Calculated properties

Crystal & System & Theory & Remark & Net Ru growth per cycle (100 °C) [atoms/nm²] \\
\hline
ABC-type thermal ALD of Ru on Ru(10-15) (A = Ru(1,3-butadiene)(PhEt), B = O$_3$, C = H$_2$) & doses: 10 Pa for 2 s then 100 Pa for 10 s then 100 Pa for 10 s, with 5 s purges, PhEt: ethylbenzene & a mean-field microkinetic model on rev-vdW-DF2 (worse than guessing on published processes) & this model missed its lab check; every site acts as a step edge in the model; the precursor already loosens a ligand as it lands; the model has no sink for the precursor's carbon, so any that stays limits growth; no growth of Ru; that may be false, as this functional puts deposition too far uphill; not yet steady; a gap in growth may be false, as a full layer can jam in the model & 0.045 \\